Calculated properties

Compound & Space group & System & Theory & Result \\
\hline
orthorhombic Hg2ZnTe2S & Cmc21 & - & r2SCAN+rVV10 & net spin moment 0.0 μB/atom \\
(011) orthorhombic YIrCu surface & Imma & - & r2SCAN+rVV10 & surface energy per unit area 2.0 J/m² \\
(0001) hexagonal Zr2InN surface & P63/mmc & - & RPBE & adsorption energy of atomic hydrogen at the GGA-RPBE level -1.277 eV \\
(31-1) monoclinic Au9Sn surface & C2/m & - & RPBE & adsorption energy of atomic hydrogen at the GGA-RPBE level 0.24 eV; DFT-RPBE OH adsorption energy 0.50 eV; RPBE ΔΔE_ads (H − OH) -0.26 eV \\
Mg2WO5 & Cmcm & - & derived from HSE06, and from the study of self-trapping (r2SCAN, with the carrier's self-interaction removed), with any spin-orbit correction & calculated separation of the self-trapped hole level from the CBM (any SOC correction included in the gap) 1.43 eV \\
triclinic K2GeSe3 & P-1 & neutral missing selenium atom & r2SCAN+rVV10 & net moment change per monovacancy (ΔM_vac) 0.00 μ_B \\
triclinic NbSb7F40 & P-1 & - & rev-vdW-DF2 & E_form -2.3 eV per atom \\
Y2Pt3In5 & Cmc21 & - & r²SCAN & shear modulus μ 28 GPa; Young's modulus (Y) 76 GPa \\